RbLa3Hf4Sb2Te2O24 (P-3) / r2SCAN meta-GGA / bulk modulus: 89 GPa
Lu2 S2 Se1 (Pbcn) / r2SCAN+rVV10 / bulk modulus: 77 GPa
Ba1 K1 Nb1 O6 Zr1 (F-43m) / r2SCAN meta-GGA / bulk modulus: 172 GPa
Hf5Ni21Pt5Te10 (I4) / r2SCAN meta-GGA / bulk modulus: 68 GPa
Br1 Cu1 Hg1 Te1 (Pmma) / r2SCAN meta-GGA / bulk modulus: 28 GPa
Na3Ti3Mo4Si4N16 (Pm) / r2SCAN meta-GGA / bulk modulus: 123 GPa
N4 Y2 Zn3 (P2_1/m) / r2SCAN meta-GGA / bulk modulus: 150 GPa
Nb3 Sb2 Te5 (I-43m) / r2SCAN+rVV10 / bulk modulus: 102 GPa
As1 Co1 Ta1 (Pnma) / r2SCAN meta-GGA / bulk modulus: 227 GPa
B6 Cr1 Y2 (Pbam) / r2SCAN meta-GGA / bulk modulus: 187 GPa
C4 Hf2 Ta1 W1 (P6_3/mmc) / DFT (PBEsol) / bulk modulus: 311 GPa
Lu2HfO4Se (R-3m) / r2SCAN meta-GGA / bulk modulus: 160 GPa
O4 W1 Y1 (P-1) / r2SCAN meta-GGA / bulk modulus: 102 GPa
B38 Li1 N38 (P-3) / r2SCAN+rVV10 / bulk modulus: 147 GPa
Ge1 Si1 Te2 Zr2 (P-4m2) / r2SCAN meta-GGA / bulk modulus: 41 GPa
PdSe2O5 (C2/c) / r2SCAN+rVV10 / bulk modulus: 28 GPa
Ti3Ga2N2 (P-3m1) / r2SCAN meta-GGA / bulk modulus: 167 GPa
Ge2 Ir2 Os1 Ti2 (R3m) / r2SCAN meta-GGA / bulk modulus: 223 GPa
2H-NaTaS2 / r2SCAN meta-GGA / bulk modulus: 87 GPa
Ga14 N16 Ru1 Si1 (Cm) / r2SCAN meta-GGA / bulk modulus: 195 GPa
Dy1 O6 Sb1 Sr2 (P2_1/c) / r2SCAN meta-GGA / bulk modulus: 147 GPa
Ag2HgGeTe4 (P-42m) / r2SCAN+rVV10 / bulk modulus: 46 GPa
La2Pa2TiN5 (Immm) / r2SCAN meta-GGA / bulk modulus: 140 GPa
Au1 Fe5 Mn2 N7 (R3m) / r2SCAN meta-GGA / bulk modulus: 155 GPa